Relaxed structures from a DFT study of these cases:
- the reaction Al(dmae)* + F* + Hdmae(g) → Al(dmae)2* + HF(g) (dmae = 2-dimethylaminoethoxide) at a top Al atom (originally bonded to 3 F and 3 O) on fluorinated α-Al2O3(0001), with 10.2 F per nm²
- the reaction Al(dmae)2* + F* → Al vacancy + AlF(dmae)2(g) (dmae = 2-dimethylaminoethoxide) at a top Al atom (originally bonded to 3 F and 3 O) on fluorinated α-Al2O3(0001), with 10.2 F per nm²
- the reaction Al* + 3 F* → Al vacancy + AlF3(g) at a top Al atom (originally bonded to 3 F and 3 O) on fluorinated α-Al2O3(0001), with 10.2 F per nm²
- the reaction Al* + 3 F* + 2 Hdmae(g) → Al vacancy + AlF(dmae)2(g) + 2 HF(g) (dmae = 2-dimethylaminoethoxide) at a top Al atom (originally bonded to 3 F and 3 O) on fluorinated α-Al2O3(0001), with 10.2 F per nm²
- a top Al atom (originally bonded to 3 F and 3 O) carrying 1 dmae (the surface has 1 F fewer; dmae = 2-dimethylaminoethoxide) on fluorinated α-Al2O3(0001), with 10.2 F per nm²
- a top Al atom (originally bonded to 3 F and 3 O) carrying 2 dmae (the surface has 2 F fewer; dmae = 2-dimethylaminoethoxide) on fluorinated α-Al2O3(0001), with 10.2 F per nm²

They can include metastable forms and reference structures, such as a clean host or a free molecule. Learned potentials proposed many of the starting structures, and made any amorphous part.

A slab (Al56C8F26H20N2O72), relaxed in r2SCAN+rVV10 with the first 42 atoms held:
184
Lattice="12.5758 0 0 -6.2879 10.891 0 0 0 30" pbc="T T F"
F 8.126 1.446 6.001
F 3.639 3.002 6.001
F -0.848 4.56 6
F 7.23 6.113 6.001
F 2.74 7.672 6
F -1.755 9.225 6
F 6.331 10.783 6
Al 0.031 0.167 7.603
Al 8.114 1.724 7.604
Al 3.624 3.28 7.603
Al -0.867 4.836 7.604
Al 7.217 6.391 7.604
Al 2.726 7.947 7.604
Al -1.766 9.503 7.603
F 8.436 0.029 8.319
F 3.944 1.584 8.319
F -0.547 3.14 8.318
F 7.538 4.697 8.318
F 3.046 6.253 8.318
F -1.445 7.808 8.318
F 6.639 9.364 8.318
O 11.106 0.622 8.385
O 1.325 1.072 8.357
O 6.614 2.178 8.385
O 9.409 2.628 8.357
O 2.123 3.734 8.385
O 4.918 4.184 8.357
O -2.368 5.29 8.385
O 0.427 5.74 8.357
O 5.716 6.846 8.385
O -4.065 7.295 8.357
O 1.225 8.402 8.385
O 4.02 8.852 8.357
O -3.267 9.957 8.384
O -0.472 10.407 8.357
Al 5.508 1.033 9.221
Al 1.017 2.589 9.221
Al 9.102 4.145 9.221
Al 4.61 5.701 9.221
Al 0.118 7.257 9.221
Al -4.372 8.813 9.221
Al 3.712 10.369 9.221
Al 2.662 0.475 9.538
Al 10.745 2.025 9.549
Al 1.764 5.135 9.543
Al -2.728 6.688 9.543
Al 5.357 8.249 9.542
Al 0.873 9.812 9.533
Al 6.254 3.578 9.551
O 4.282 0.12 10.443
O -0.266 8.673 10.443
O 6.82 0.531 10.484
O 9.611 0.903 10.475
O -0.201 1.669 10.473
O 2.321 2.087 10.496
O 5.119 2.458 10.478
O 7.88 3.22 10.481
O 10.404 3.636 10.497
O 0.63 4.012 10.477
O 3.386 4.781 10.469
O 5.916 5.195 10.486
O 8.713 5.563 10.478
O -1.098 6.318 10.468
O 1.425 6.739 10.483
O 4.219 7.124 10.471
O 6.981 7.887 10.47
O -3.074 8.306 10.47
O 2.5 9.451 10.459
O 5.021 9.865 10.489
O -4.765 10.236 10.461
Al -1.776 9.353 11.233
Al 0.023 0.017 11.292
Al 8.099 1.567 11.326
Al 3.607 3.13 11.32
Al -0.882 4.664 11.31
Al 7.196 6.225 11.298
Al 2.705 7.793 11.286
Al 5.372 1.042 11.827
Al 0.9 2.587 11.835
Al 8.953 4.134 11.841
Al 4.471 5.697 11.823
Al -0.013 7.243 11.802
Al -4.51 8.807 11.808
Al 3.59 10.368 11.815
O 11.153 0.52 12.634
O 4.686 4.067 12.641
O 5.759 6.739 12.635
O 8.28 7.143 12.642
O -1.567 7.893 12.565
O 1.313 8.279 12.559
O 3.81 8.708 12.648
O -3.236 9.86 12.603
O -0.706 10.262 12.573
O 8.365 0.137 12.657
O 1.111 0.929 12.67
O 3.869 1.692 12.661
O 6.665 2.046 12.661
O 9.185 2.488 12.677
O -0.616 3.264 12.667
O 2.171 3.626 12.663
O 7.443 4.788 12.686
O -2.32 5.177 12.661
O 0.201 5.61 12.68
O 2.963 6.356 12.677
O 6.565 9.476 12.652
Al 0.937 9.875 13.496
Al 2.785 0.564 13.618
Al 10.808 2.146 13.57
Al 1.82 5.247 13.618
Al -2.657 6.784 13.555
Al 5.429 8.351 13.567
Al 6.271 3.649 13.658
Al -1.934 9.309 13.776
Al 12.468 0.012 13.876
Al 3.515 3.113 13.932
Al -0.997 4.719 13.931
Al 7.068 6.225 13.885
Al 2.575 7.766 13.881
Al 7.892 1.51 13.96
F -0.257 8.715 14.391
F 5.06 2.736 14.744
O -3.014 8.178 14.682
O 2.28 9.272 14.743
O 5.078 9.757 14.734
O 6.859 0.279 14.771
O -0.438 1.515 14.769
O 2.391 1.955 14.759
O 7.668 3.05 14.814
O 10.479 3.55 14.762
F 0.557 4.11 14.84
O 3.14 4.646 14.794
O 5.978 5.124 14.778
F 8.637 5.676 14.828
O -1.297 6.252 14.82
O 1.433 6.698 14.79
F 4.145 7.234 14.829
O 6.771 7.75 14.761
F -4.844 10.342 14.84
O -2.191 10.731 14.786
F 9.511 0.998 14.853
Al 0.878 2.397 15.49
Al 8.959 3.987 15.5
Al 4.456 5.539 15.508
Al -4.492 8.652 15.47
Al 3.56 10.193 15.469
Al -0.071 7.32 15.602
Al -0.789 10.847 15.891
O -0.656 9.038 16.539
F 0.845 2.578 17.122
F 9.018 4.263 17.122
F 4.355 5.789 17.132
F -4.39 8.815 17.102
F 3.507 10.331 17.107
H 6.251 2.763 17.169
H 1.101 4.915 17.195
O 5.314 0.919 17.256
H -0.682 4.864 17.284
N 0.187 6.782 17.482
H 2.298 6.867 17.556
C 0.223 5.318 17.688
H 8.024 1.241 17.774
H -1.884 6.864 17.768
H 1.494 8.438 17.813
C 5.998 1.967 17.883
C -1.039 8.854 17.916
C 1.45 7.369 18.018
H -2.053 9.226 18.077
C -0.999 7.363 18.177
C 7.293 1.52 18.542
H 5.331 2.416 18.627
H -0.352 9.418 18.553
H 0.287 5.091 18.754
H 7.71 2.393 19.08
H 1.49 7.208 19.098
H -0.943 7.141 19.247
H 2.883 10.774 19.289
N 7.142 0.369 19.428
H 5.137 0.677 19.962
C 8.416 0.056 20.055
C 6.116 0.581 20.433
H 8.768 0.869 20.715
H 2.028 10.043 20.661
H 6.301 1.482 21.046
H -0.199 10.612 21.105

A slab (Al56C8F26H20N2O72), relaxed in r2SCAN+rVV10 with the first 42 atoms held:
184
Lattice="12.5758 0 0 -6.2879 10.891 0 0 0 30" pbc="T T F"
F 8.126 1.446 6.001
F 3.639 3.002 6.001
F -0.848 4.56 6
F 7.23 6.113 6.001
F 2.74 7.672 6
F -1.755 9.225 6
F 6.331 10.783 6
Al 0.031 0.167 7.603
Al 8.114 1.724 7.604
Al 3.624 3.28 7.603
Al -0.867 4.836 7.604
Al 7.217 6.391 7.604
Al 2.726 7.947 7.604
Al -1.766 9.503 7.603
F 8.436 0.029 8.319
F 3.944 1.584 8.319
F -0.547 3.14 8.318
F 7.538 4.697 8.318
F 3.046 6.253 8.318
F -1.445 7.808 8.318
F 6.639 9.364 8.318
O 11.106 0.622 8.385
O 1.325 1.072 8.357
O 6.614 2.178 8.385
O 9.409 2.628 8.357
O 2.123 3.734 8.385
O 4.918 4.184 8.357
O -2.368 5.29 8.385
O 0.427 5.74 8.357
O 5.716 6.846 8.385
O -4.065 7.295 8.357
O 1.225 8.402 8.385
O 4.02 8.852 8.357
O -3.267 9.957 8.384
O -0.472 10.407 8.357
Al 5.508 1.033 9.221
Al 1.017 2.589 9.221
Al 9.102 4.145 9.221
Al 4.61 5.701 9.221
Al 0.118 7.257 9.221
Al -4.372 8.813 9.221
Al 3.712 10.369 9.221
Al 2.662 0.476 9.537
Al 1.764 5.135 9.543
Al -2.728 6.688 9.541
Al 5.357 8.249 9.541
Al 0.873 9.813 9.534
Al 10.744 2.024 9.55
Al 6.255 3.578 9.552
O 4.283 0.121 10.443
O -0.266 8.674 10.443
O 6.821 0.532 10.488
O 9.609 0.903 10.48
O -0.201 1.668 10.473
O 2.322 2.087 10.496
O 5.121 2.459 10.48
O 7.881 3.218 10.485
O 10.404 3.635 10.498
O 0.63 4.012 10.476
O 3.387 4.781 10.469
O 5.917 5.195 10.485
O 8.713 5.562 10.477
O -1.097 6.317 10.467
O 1.425 6.74 10.483
O 4.218 7.124 10.471
O 6.981 7.887 10.467
O -3.073 8.305 10.468
O 2.499 9.452 10.461
O 5.02 9.865 10.489
O -4.766 10.236 10.458
Al -1.777 9.354 11.231
Al 0.023 0.016 11.29
Al 8.098 1.567 11.336
Al 3.608 3.13 11.32
Al -0.882 4.664 11.307
Al 7.197 6.225 11.295
Al 2.705 7.794 11.287
Al 5.374 1.042 11.829
Al 0.902 2.587 11.834
Al 8.953 4.133 11.841
Al 4.471 5.697 11.821
Al -0.013 7.244 11.801
Al -4.511 8.806 11.804
Al 3.586 10.369 11.819
O 11.152 0.522 12.635
O 4.688 4.068 12.642
O 5.757 6.74 12.632
O 8.278 7.143 12.635
O -1.567 7.891 12.563
O 1.31 8.28 12.562
O 3.808 8.708 12.648
O 6.565 9.477 12.647
O -3.236 9.858 12.594
O -0.703 10.262 12.574
O 8.363 0.139 12.673
O 1.111 0.928 12.668
O 3.87 1.694 12.659
O 6.667 2.045 12.673
O 9.187 2.487 12.685
O -0.613 3.264 12.666
O 2.172 3.626 12.662
O 7.443 4.788 12.684
O -2.318 5.176 12.659
O 0.203 5.609 12.679
O 2.963 6.356 12.676
Al 0.93 9.878 13.51
Al 2.786 0.563 13.614
Al 10.812 2.147 13.567
Al 1.822 5.245 13.615
Al -2.659 6.782 13.552
Al 5.429 8.352 13.563
Al 6.273 3.652 13.661
Al -1.936 9.305 13.768
Al 12.468 0.011 13.874
Al 3.517 3.111 13.932
Al -0.992 4.719 13.928
Al 7.067 6.229 13.879
Al 2.572 7.766 13.879
Al 7.889 1.509 13.983
F -0.263 8.714 14.396
F 5.063 2.741 14.746
O -3.014 8.176 14.678
O 2.272 9.27 14.746
O 5.078 9.755 14.724
O 6.842 0.285 14.796
O -0.439 1.513 14.769
O 2.391 1.954 14.756
O 7.675 3.059 14.827
O 10.485 3.547 14.76
F 0.559 4.108 14.838
O 3.142 4.646 14.793
O 5.981 5.128 14.777
F 8.642 5.686 14.805
O -1.297 6.249 14.819
O 1.433 6.695 14.788
F 4.142 7.234 14.831
O 6.773 7.753 14.758
F -4.847 10.341 14.839
O -2.198 10.726 14.766
F 9.5 0.979 14.894
Al 0.88 2.394 15.487
Al 8.971 4.007 15.492
Al 4.458 5.54 15.506
Al -4.491 8.653 15.469
Al 3.564 10.167 15.48
Al -0.07 7.317 15.594
Al -0.825 10.863 15.904
O -0.656 9.048 16.547
F 0.843 2.577 17.121
F 9.076 4.381 17.094
F 4.356 5.776 17.132
F -4.382 8.806 17.102
F 3.585 10.166 17.125
O 5.001 0.925 17.198
H 1.1 4.911 17.176
H 7.84 2.081 17.329
H -0.684 4.866 17.282
N 0.195 6.78 17.473
H 2.306 6.849 17.533
H 5.859 2.717 17.725
C 0.227 5.316 17.678
H -1.875 6.875 17.771
H 1.52 8.429 17.768
C -1.016 8.855 17.922
H 9.252 1.254 18.011
C 1.465 7.364 17.993
H -2.019 9.244 18.112
C 8.28 1.684 18.245
C 5.335 1.859 18.17
C -0.983 7.363 18.177
H 4.416 2.254 18.619
H -0.306 9.395 18.552
H 0.3 5.089 18.744
N 7.413 0.656 18.803
H 8.426 2.53 18.937
H 1.512 7.217 19.075
H -0.923 7.137 19.246
C 6.17 1.248 19.283
H 2.712 10.38 19.496
H 5.583 0.461 19.767
C 1.806 10.851 19.881
H 6.367 2.028 20.044
H 1.153 10.078 20.294
H 8.375 0.637 20.708

A slab (Al56C8F26H20N2O72), relaxed in r2SCAN+rVV10 with the first 42 atoms held:
184
Lattice="12.5758 0 0 -6.2879 10.891 0 0 0 30" pbc="T T F"
F 8.126 1.446 6.001
F 3.639 3.002 6.001
F -0.848 4.56 6
F 7.23 6.113 6.001
F 2.74 7.672 6
F -1.755 9.225 6
F 6.331 10.783 6
Al 0.031 0.167 7.603
Al 8.114 1.724 7.604
Al 3.624 3.28 7.603
Al -0.867 4.836 7.604
Al 7.217 6.391 7.604
Al 2.726 7.947 7.604
Al -1.766 9.503 7.603
F 8.436 0.029 8.319
F 3.944 1.584 8.319
F -0.547 3.14 8.318
F 7.538 4.697 8.318
F 3.046 6.253 8.318
F -1.445 7.808 8.318
F 6.639 9.364 8.318
O 11.106 0.622 8.385
O 1.325 1.072 8.357
O 6.614 2.178 8.385
O 9.409 2.628 8.357
O 2.123 3.734 8.385
O 4.918 4.184 8.357
O -2.368 5.29 8.385
O 0.427 5.74 8.357
O 5.716 6.846 8.385
O -4.065 7.295 8.357
O 1.225 8.402 8.385
O 4.02 8.852 8.357
O -3.267 9.957 8.384
O -0.472 10.407 8.357
Al 5.508 1.033 9.221
Al 1.017 2.589 9.221
Al 9.102 4.145 9.221
Al 4.61 5.701 9.221
Al 0.118 7.257 9.221
Al -4.372 8.813 9.221
Al 3.712 10.369 9.221
Al 2.662 0.476 9.538
Al 10.745 2.025 9.549
Al 1.764 5.135 9.543
Al -2.728 6.689 9.541
Al 5.357 8.249 9.542
Al 0.873 9.812 9.533
Al 6.254 3.578 9.551
O 4.281 0.12 10.444
O -0.265 8.673 10.442
O 6.82 0.53 10.483
O 9.611 0.903 10.477
O -0.201 1.668 10.475
O 2.321 2.087 10.498
O 5.119 2.458 10.479
O 7.881 3.219 10.481
O 10.405 3.636 10.498
O 0.63 4.012 10.477
O 3.386 4.781 10.47
O 5.916 5.195 10.485
O 8.714 5.563 10.476
O -1.097 6.318 10.466
O 1.425 6.74 10.482
O 4.218 7.124 10.471
O 6.981 7.888 10.469
O -3.074 8.306 10.469
O 2.5 9.451 10.46
O 5.021 9.865 10.49
O -4.766 10.237 10.461
Al -1.776 9.353 11.23
Al 0.023 0.017 11.294
Al 8.097 1.566 11.326
Al 3.607 3.13 11.321
Al -0.881 4.665 11.308
Al 7.197 6.225 11.296
Al 2.705 7.793 11.287
Al 5.37 1.04 11.828
Al 0.9 2.588 11.837
Al 8.954 4.133 11.839
Al 4.471 5.698 11.822
Al -0.013 7.244 11.801
Al -4.51 8.807 11.807
Al 3.589 10.368 11.817
O 11.153 0.522 12.638
O 4.686 4.066 12.64
O 5.759 6.74 12.632
O 8.281 7.143 12.64
O -1.569 7.893 12.559
O 1.311 8.28 12.561
O 3.811 8.708 12.649
O -3.238 9.86 12.601
O -0.706 10.261 12.572
O 8.363 0.136 12.66
O 1.111 0.93 12.675
O 3.867 1.692 12.666
O 6.664 2.045 12.66
O 9.186 2.487 12.679
O -0.616 3.264 12.671
O 2.17 3.626 12.668
O 7.446 4.788 12.681
O -2.32 5.177 12.659
O 0.203 5.61 12.676
O 2.964 6.357 12.678
O 6.565 9.478 12.652
Al 0.933 9.872 13.501
Al 2.784 0.562 13.625
Al 10.807 2.147 13.573
Al 1.821 5.251 13.619
Al -2.654 6.784 13.553
Al 5.43 8.352 13.568
Al 6.273 3.647 13.654
Al -1.935 9.304 13.768
Al 12.468 0.014 13.88
Al 3.515 3.114 13.934
Al -0.998 4.723 13.927
Al 7.072 6.226 13.879
Al 2.576 7.768 13.881
Al 7.892 1.506 13.96
F -0.272 8.714 14.399
F 5.059 2.737 14.746
O -3.011 8.175 14.682
O 2.28 9.275 14.74
O 5.078 9.757 14.734
O 6.855 0.281 14.773
O -0.436 1.518 14.775
O 2.39 1.957 14.77
O 7.665 3.046 14.81
O 10.478 3.554 14.766
F 0.555 4.127 14.837
O 3.145 4.65 14.798
O 5.986 5.122 14.767
F 8.64 5.676 14.824
O -1.293 6.257 14.81
O 1.432 6.705 14.789
F 4.146 7.232 14.834
O 6.774 7.75 14.759
F -4.842 10.341 14.842
O -2.19 10.721 14.782
F 9.509 0.994 14.864
Al 0.874 2.414 15.488
Al 8.95 3.987 15.494
Al 4.472 5.537 15.505
Al -4.489 8.649 15.473
Al 3.56 10.185 15.479
Al -0.065 7.31 15.62
Al -0.791 10.841 15.888
O -0.561 9.036 16.566
F 0.814 2.697 17.107
F 8.97 4.255 17.118
H 1.335 4.923 17.069
F 4.438 5.765 17.134
F -4.385 8.801 17.105
F 3.523 10.277 17.118
O 5.236 0.889 17.246
H 6.373 2.612 17.33
H -1.067 4.918 17.259
H 2.252 6.383 17.492
N 0.152 6.63 17.495
C 1.363 5.798 17.708
H -1.962 6.392 17.658
H 8.218 1.656 17.833
C 5.572 2.091 17.871
H 4.704 2.765 17.875
C -1.051 5.828 17.853
C -0.728 8.878 17.988
H -1.766 8.601 18.2
H 1.271 8.222 18.277
C 0.261 7.822 18.396
H -0.495 9.817 18.496
H 1.394 5.467 18.75
C 8.319 1.503 18.908
H -1.007 5.558 18.911
H 9.148 0.814 19.063
C 5.97 1.844 19.314
H 8.565 2.477 19.365
H 0.13 7.501 19.434
N 7.099 0.932 19.455
H 5.115 1.399 19.832
H 6.18 2.821 19.793
C 7.291 0.58 20.849
H 1.826 10.76 20.94
H 6.384 0.117 21.244
H 7.527 1.456 21.481

A slab (Al56C8F26H20N2O72), relaxed in r2SCAN+rVV10 with the first 42 atoms held:
184
Lattice="12.5758 0 0 -6.2879 10.891 0 0 0 30" pbc="T T F"
F 8.126 1.446 6.001
F 3.639 3.002 6.001
F -0.848 4.56 6
F 7.23 6.113 6.001
F 2.74 7.672 6
F -1.755 9.225 6
F 6.331 10.783 6
Al 0.031 0.167 7.603
Al 8.114 1.724 7.604
Al 3.624 3.28 7.603
Al -0.867 4.836 7.604
Al 7.217 6.391 7.604
Al 2.726 7.947 7.604
Al -1.766 9.503 7.603
F 8.436 0.029 8.319
F 3.944 1.584 8.319
F -0.547 3.14 8.318
F 7.538 4.697 8.318
F 3.046 6.253 8.318
F -1.445 7.808 8.318
F 6.639 9.364 8.318
O 11.106 0.622 8.385
O 1.325 1.072 8.357
O 6.614 2.178 8.385
O 9.409 2.628 8.357
O 2.123 3.734 8.385
O 4.918 4.184 8.357
O -2.368 5.29 8.385
O 0.427 5.74 8.357
O 5.716 6.846 8.385
O -4.065 7.295 8.357
O 1.225 8.402 8.385
O 4.02 8.852 8.357
O -3.267 9.957 8.384
O -0.472 10.407 8.357
Al 5.508 1.033 9.221
Al 1.017 2.589 9.221
Al 9.102 4.145 9.221
Al 4.61 5.701 9.221
Al 0.118 7.257 9.221
Al -4.372 8.813 9.221
Al 3.712 10.369 9.221
Al 2.665 0.473 9.542
Al 10.742 2.023 9.547
Al 6.255 3.579 9.548
Al 1.766 5.136 9.539
Al -2.728 6.691 9.541
Al 5.359 8.25 9.54
Al 0.868 9.81 9.54
O 4.287 0.112 10.459
O 6.817 0.526 10.492
O 9.607 0.899 10.477
O -0.202 1.665 10.472
O 2.321 2.085 10.49
O 5.122 2.456 10.47
O 7.882 3.22 10.476
O 10.406 3.634 10.489
O 0.629 4.012 10.469
O 3.387 4.784 10.459
O 5.918 5.2 10.48
O 8.713 5.566 10.472
O -1.099 6.326 10.466
O 1.422 6.745 10.486
O 4.22 7.128 10.467
O 6.983 7.891 10.467
O -3.069 8.306 10.48
O -0.268 8.675 10.458
O 2.494 9.447 10.467
O 5.018 9.862 10.49
O -4.763 10.236 10.465
Al 0.018 0.012 11.295
Al 8.094 1.567 11.331
Al 3.613 3.13 11.307
Al -0.884 4.668 11.289
Al 7.2 6.229 11.292
Al 2.706 7.791 11.285
Al -1.778 9.349 11.272
Al 5.378 1.035 11.836
Al 0.899 2.58 11.824
Al 8.951 4.132 11.833
Al 4.481 5.702 11.811
Al -0.013 7.25 11.806
Al -4.507 8.813 11.811
Al 3.576 10.37 11.821
O 11.152 0.513 12.636
O 3.864 1.698 12.64
O 6.673 2.058 12.648
O 2.174 3.622 12.639
O 4.689 4.074 12.62
O -2.32 5.175 12.635
O 5.762 6.748 12.629
O 8.285 7.154 12.64
O -1.541 7.902 12.615
O 1.289 8.282 12.607
O -3.228 9.85 12.621
O -0.698 10.254 12.624
O 8.36 0.134 12.677
O 1.108 0.925 12.664
O 9.186 2.484 12.667
O -0.619 3.249 12.654
O 7.442 4.8 12.668
O 0.206 5.601 12.664
O 2.969 6.363 12.652
O 3.804 8.71 12.652
O 6.563 9.477 12.655
Al 2.776 0.578 13.603
Al 10.802 2.126 13.567
Al 6.279 3.663 13.642
Al 1.844 5.225 13.567
Al -2.667 6.785 13.551
Al 5.429 8.353 13.574
Al 0.929 9.894 13.566
Al -1.924 9.34 13.846
Al 12.467 0.009 13.885
Al 3.522 3.108 13.915
Al -1.006 4.672 13.884
Al 7.068 6.232 13.878
Al 2.593 7.775 13.87
Al 7.896 1.537 13.965
F -0.291 8.704 14.604
O 2.376 1.974 14.741
F 5.078 2.729 14.678
O 10.475 3.527 14.739
O -2.998 8.179 14.718
O 5.066 9.757 14.741
O 6.842 0.342 14.783
O -0.433 1.514 14.772
O 7.686 3.088 14.802
F 0.551 4.119 14.815
O 3.153 4.639 14.765
O 5.979 5.132 14.769
F 8.645 5.693 14.776
O -1.317 6.188 14.782
O 1.487 6.642 14.758
F 4.149 7.231 14.815
O 6.774 7.755 14.76
O 2.272 9.263 14.767
F -4.853 10.339 14.848
O -2.213 10.813 14.77
F 9.516 0.998 14.854
Al 0.874 2.42 15.485
Al 8.978 4.008 15.502
Al 4.456 5.527 15.506
Al -0.026 7.146 15.454
Al -4.495 8.655 15.481
Al 3.551 10.197 15.49
Al 5.425 0.298 15.919
O -0.668 9.648 16.783
O 5.162 1.59 17.002
F 9.242 4.543 17.039
F 0.824 2.696 17.106
F 4.324 5.808 17.122
F -4.411 8.815 17.115
F 3.491 10.331 17.128
H 0.854 5.091 17.218
H -0.935 5.135 17.32
N 0.019 7.038 17.378
H -2.065 7.317 17.398
H 2.125 7.045 17.574
C -0.004 5.573 17.682
H 1.365 8.659 17.656
C 1.274 7.615 17.947
C -1.21 7.664 17.986
C -1.143 9.184 18.008
H -2.157 9.536 18.238
C 5.242 1.611 18.399
H 6.235 4.118 18.533
H 7.07 0.498 18.551
N 7.586 2.503 18.578
H 9.241 1.23 18.749
H 4.819 2.555 18.758
H 9.609 2.962 18.847
H 0.061 5.431 18.762
H -0.492 9.51 18.832
H 4.629 0.819 18.852
C 6.655 1.44 18.932
H 7.903 4.534 18.92
H -1.319 7.271 19.002
H 1.242 7.53 19.035
C 8.895 2.19 19.134
C 7.123 3.791 19.074
H 6.583 1.342 20.037
H 8.871 2.132 20.239
H 6.881 3.754 20.153

A slab (Al56C8F26H20N2O72), relaxed in r2SCAN+rVV10 with the first 42 atoms held:
184
Lattice="12.5758 0 0 -6.2879 10.891 0 0 0 30" pbc="T T F"
F 8.126 1.446 6.001
F 3.639 3.002 6.001
F -0.848 4.56 6
F 7.23 6.113 6.001
F 2.74 7.672 6
F -1.755 9.225 6
F 6.331 10.783 6
Al 0.031 0.167 7.603
Al 8.114 1.724 7.604
Al 3.624 3.28 7.603
Al -0.867 4.836 7.604
Al 7.217 6.391 7.604
Al 2.726 7.947 7.604
Al -1.766 9.503 7.603
F 8.436 0.029 8.319
F 3.944 1.584 8.319
F -0.547 3.14 8.318
F 7.538 4.697 8.318
F 3.046 6.253 8.318
F -1.445 7.808 8.318
F 6.639 9.364 8.318
O 11.106 0.622 8.385
O 1.325 1.072 8.357
O 6.614 2.178 8.385
O 9.409 2.628 8.357
O 2.123 3.734 8.385
O 4.918 4.184 8.357
O -2.368 5.29 8.385
O 0.427 5.74 8.357
O 5.716 6.846 8.385
O -4.065 7.295 8.357
O 1.225 8.402 8.385
O 4.02 8.852 8.357
O -3.267 9.957 8.384
O -0.472 10.407 8.357
Al 5.508 1.033 9.221
Al 1.017 2.589 9.221
Al 9.102 4.145 9.221
Al 4.61 5.701 9.221
Al 0.118 7.257 9.221
Al -4.372 8.813 9.221
Al 3.712 10.369 9.221
Al 2.669 0.477 9.543
Al 10.748 2.03 9.535
Al 1.768 5.133 9.545
Al -2.729 6.693 9.539
Al 5.36 8.247 9.535
Al 0.868 9.81 9.541
Al 6.249 3.578 9.554
O -0.205 1.676 10.449
O 4.298 0.11 10.476
O 6.814 0.524 10.502
O 9.611 0.906 10.465
O 2.329 2.085 10.484
O 5.125 2.452 10.493
O 7.878 3.224 10.475
O 10.406 3.647 10.484
O 0.628 4.016 10.472
O 3.387 4.778 10.468
O 5.917 5.191 10.48
O 8.711 5.57 10.476
O -1.109 6.342 10.465
O 1.421 6.754 10.482
O 4.224 7.119 10.461
O 6.99 7.882 10.463
O -3.064 8.304 10.489
O -0.271 8.689 10.476
O 2.494 9.442 10.463
O 5.022 9.856 10.471
O -4.752 10.232 10.458
Al 0.025 0.02 11.263
Al 8.092 1.57 11.312
Al 3.603 3.122 11.338
Al -0.886 4.684 11.295
Al 7.185 6.225 11.294
Al 2.718 7.774 11.282
Al -1.785 9.357 11.286
Al 0.897 2.6 11.827
Al 8.951 4.169 11.825
Al 4.464 5.681 11.825
Al -0.008 7.257 11.808
Al -4.49 8.803 11.807
Al 3.589 10.348 11.794
Al 5.383 1.057 11.873
O 8.398 0.163 12.638
O 11.181 0.48 12.572
O 1.083 0.943 12.604
O 9.201 2.529 12.639
O -0.641 3.243 12.646
O 2.184 3.608 12.643
O 4.698 4.054 12.64
O 0.195 5.62 12.625
O 5.765 6.727 12.62
O 8.304 7.146 12.649
O 1.275 8.307 12.62
O 3.801 8.691 12.618
O 6.569 9.452 12.611
O -3.197 9.849 12.62
O 3.856 1.666 12.684
O 6.709 2.051 12.698
O 7.446 4.796 12.679
O -2.32 5.163 12.667
O 2.954 6.359 12.661
O -1.508 7.925 12.662
O -0.669 10.289 12.723
Al 10.79 2.053 13.428
Al 5.433 8.33 13.54
Al 0.999 9.919 13.515
Al 2.641 0.555 13.587
Al 1.802 5.204 13.626
Al -2.662 6.796 13.581
Al 6.282 3.648 13.672
Al -0.958 4.664 13.897
Al 7.094 6.232 13.878
Al 2.602 7.809 13.866
Al -1.885 9.34 13.872
Al 6.194 10.822 13.853
Al 8.103 1.619 13.955
Al 3.504 3.087 13.957
F 7.011 0.404 14.718
O -0.401 1.492 14.731
F 0.575 4.309 14.726
O 6.788 7.767 14.728
O -3.018 8.239 14.739
O 2.307 9.349 14.731
O 5.037 9.698 14.685
F -2.265 10.804 14.745
O 9.659 1.131 14.838
O 2.422 1.958 14.79
F 5.078 2.748 14.756
O 3.16 4.646 14.767
O 5.995 5.142 14.775
F 8.674 5.653 14.821
O -1.34 6.196 14.767
O 1.495 6.71 14.75
F 4.148 7.23 14.818
O -4.867 10.536 14.839
O 7.7 3.114 14.86
O 10.536 3.519 14.862
F -0.356 8.823 14.862
Al -4.558 8.848 15.405
Al 4.451 5.538 15.457
Al -0.035 7.105 15.451
Al 3.609 10.319 15.539
Al 8.949 3.983 15.716
Al 1.13 1.444 15.83
Al 10.976 2.037 16.03
H 7.172 6.514 16.714
H 0.816 9.564 16.75
O 11.031 0.378 16.768
F -0.089 2.636 16.796
H -2.947 6.82 16.778
H 2.485 7.748 16.764
O 9.66 2.799 17.031
F 4.396 5.745 17.102
F -0.076 7.267 17.1
F -4.584 8.731 17.067
F 1.554 0.813 17.31
H 7.527 0.248 17.427
N 8.58 5.098 17.434
N 2.803 9.727 17.432
H 6.48 5.071 17.48
H -1.923 5.591 17.53
C 7.28 5.801 17.522
H 4.054 8.028 17.541
C 1.365 10.062 17.537
C -2.891 6.089 17.577
C 2.992 8.266 17.571
H 5.568 9.846 17.989
C 4.924 10.73 18.059
C 9.774 3.217 18.381
H 7.23 6.351 18.466
H -2.99 6.608 18.533
H 2.571 7.917 18.518
H 0.973 9.737 18.505
C 3.529 10.403 18.539
H 7.688 3.597 18.578
H -1.83 3.691 18.552
C 8.623 4.161 18.584
H 11.718 0.555 18.711
H 9.285 0.439 18.751
H 9.695 2.365 19.059
H 3.513 9.783 19.44
H 8.692 4.724 19.519
